DFT results

[r2SCAN meta-GGA] Ge dangling bond (backed by two Si and one Ge) with added OH near the interface of SiO2 on relaxed Si0.5Ge0.5(001), in the Si0.5Ge0.5, 1.4 Å away from interface 1 (remark: one site in one model; the site was built around H, so may be tight; a lower structure may be missing; its depth differs with its charge; not checked against measurements): dissociation energy into the defect plus a free OH radical (positive if bound), charge 0 conserved = 3.54 eV, E_b(OH) relative to the isolated OH radical, E_b > 0 if bound, E_F = E_V of Si0.5Ge0.5 = 3.54 eV, energy to remove the bound OH as a free radical, with E_F at mid-gap of Si0.5Ge0.5 = 3.54 eV, binding energy (positive if bound) relative to a free OH radical, Fermi level at the CBM of Si0.5Ge0.5 = 3.31 eV